gaseous La(SiMe3)Cl2⁻, doublet, rearranged, anion of: dichloro(trimethylsilyl)lanthanum | ωB97X-D3(BJ) | zero-point energy 3.050 eV
gaseous W(CO)4(thf)⁻, doublet, anion of: tetracarbonyl(tetrahydrofuran)tungsten | ωB97X-D3(BJ) | zero-point energy 4.131 eV
gaseous LaEt2(OH)⁺, doublet, rearranged, cation of: diethyl(hydroxo)lanthanum | ωB97X-D3(BJ) | zero-point energy 3.738 eV
gaseous Mn(CF3)(CO)4, name: tetracarbonyl(trifluoromethyl)manganese | ωB97X-D3(BJ) | zero-point energy 1.310 eV
gaseous AlCl2(hmds)⁻, doublet, anion of: (bis(trimethylsilyl)amido)dichloroaluminium | ωB97X-D3(BJ) | zero-point energy 6.352 eV
gaseous Te(OH)(OtBu)⁺, doublet, cation of: (tert-butoxo)(hydroxo)tellurium | ωB97X-D3(BJ) | zero-point energy 3.789 eV
gaseous SiF3(iPr-amd), name: (N,N'-diisopropylacetamidinato)trifluorosilane | ωB97X-D3(BJ) | zero-point energy 6.995 eV
gaseous Ni(OH)(dmap)⁻, doublet, anion of: (1-dimethylamino-2-propoxo)(hydroxo)nickel | ωB97X-D3(BJ) | zero-point energy 4.989 eV
gaseous Ni(Me-amd)2⁻, doublet, anion of: bis(N,N'-dimethylacetamidinato)nickel | ωB97X-D3(BJ) | zero-point energy 7.050 eV
gaseous Te(NEt2)(OH)⁺, doublet, cation of: (diethylamido)(hydroxo)tellurium | ωB97X-D3(BJ) (remark: the ion is at best metastable) | zero-point energy 4.176 eV
gaseous NbCl5(C2H4)⁺, doublet, rearranged, cation of: pentachloro(ethylene)niobium | ωB97X-D3(BJ) | zero-point energy 1.632 eV
gaseous Pt(CO)3(PMe3)⁺, doublet, cation of: tricarbonyl(trimethylphosphine)platinum | ωB97X-D3(BJ) | zero-point energy 3.799 eV